TiNi₄ [I4/m]
functional: MEAM (force field)
Hill-averaged shear modulus G_H: 84.96 GPa
aggregate Young's modulus Y (VRH): 216.3 GPa
c11: 290.8 GPa
c12: 78.26 GPa
c13: 113.7 GPa
c33: 236.1 GPa

Sb₂S₃ [P2₁/c]
functional: HSE06+D3
a: 4.375 Å
b: 10.08 Å
c: 13.06 Å
crystal density: 4.143 g/cm^3
average nearest-neighbor distance: 2.449 Å
conventional unit cell angle β: 109.1 °
lab value: Sb2S3 (orthorhombic, Pnma): density 4.6 g/cm³

CoNi₂Ga₆ [P-3m1]
functional: PBEsol
ΔE_f: -0.29 eV atom⁻¹

NiHgF₆ [R-3], Cd on the Hg site (Cd_Hg), on 1 of 4 sublattice sites
functional: r2SCAN
remark: doubtful
substitution energy: -2.60 eV

AlB₂ [P-3m1], Re on the Al site (Re_Al), on 1 of 18 sublattice sites
functional: PBEsol
substitution energy: 0.01 eV

Mg2La8In [C2/m], (001) surface, 7.6 Å film
functional: PBEsol
electron work function: 3.02 eV

Ca₃Mg₃In₂Ga, (10-10) surface slab, ~14 Å thick, indexed on the ordered crystal's axes, outermost Ca replaced by Ba
functional: HSE06
electron work function: 2.60 eV

CrPd9Au2 [P4/mmm]
functional: r2SCAN
remark: not the ground state
N(E) within ~0.4 eV of E_F: 1.142 states/eV per atom
spin polarization P close to the Fermi level: 19.04 %
largest single-site spin moment (m_max): 3.296 μ_B

VSn₄Se₁₀ [C2/m], two-dimensional (2D) nanosheet, 1 monolayer
functional: r2SCAN+D3(BJ)
electron work function: 5.89 eV

NiC4N2H8O4 [C2/m]
functional: r2SCAN+rVV10
CBM effective mass: 1.66 m_0

Ti4AuInC2 [P-6m2], (11-20) surface, 7.7 Å film
functional: WC
electron work function: 3.23 eV

Cs₂BrClF₂ [I4mm], neutral Cl vacancy (V_Cl), supercell of 30 atoms
functional: mTASK
net magnetic moment of the simulation cell (spin only): 1.012 μ_B
largest single-site spin moment (m_max): 0.536 μ_B

IrPt₈ [I4/mmm], (110) surface, 5.9 Å thin film
functional: HSE06
remark: doubtful: it includes the strain energy of another functional's geometry
surface energy γ: 1.90 J m⁻²

Ba2AuGa3Al4 [P-4m2], neutral Al-on-Ga antisite (5-fold site), 30-atom cell, from the pure elements
functional: LDA
remark: doubtful: it includes the strain energy of another functional's geometry
E_f: 0.38 eV

RaCo₂F₆ [P-31m], neutral Li interstitial (Liᵢ), supercell of 27 atoms
functional: PBEsol
largest displacement magnitude among host-lattice atoms: 0.344 Å

Ag2PdF4 [P21/c], (010) surface, 4.4 Å film
functional: PBEsol
surface energy γ: 0.22 J m⁻²